Computed values

WC run on NbGaF6, (001)-oriented film, about 13 Å thick (on the ordered crystal's own axes), with Cl for the outermost F finished: CBM depth below vacuum = 4.33 eV
HSEsol run on BaMnP2S8 [P-3], (11-20) surface, 8.7 Å film finished: CBM depth below vacuum = 5.89 eV
SCAN+rVV10 run on Lu2O2Se [P63/mmc], (11-20) surface, 5.6 Å film finished: CBM depth below vacuum = 3.02 eV
HSEsol run on Rb2TiF5 [Immm, no. 71], (010) facet, 6.3 Å film (remark: doubtful: this k-mesh is coarse for a metal) finished: CBM depth below vacuum = 2.06 eV
HSE06 run on NaTmS2O8 [P21/m, no. 11], (010) facet, 10.3 Å film finished: CBM depth below vacuum = 4.05 eV
HISS run on SnAt2, In substituting for Sn in a sheet, 1 in 12 finished: CBM depth below vacuum = 4.62 eV
HISS run on ScSeCl [Pmmn, no. 59], 2D sheet, 1 layer finished: CBM depth below vacuum = 4.10 eV
MS-B86bl run on MnC2O6 [R-3, no. 148], 2D sheet, 2 layers finished: CBM depth below vacuum = 5.59 eV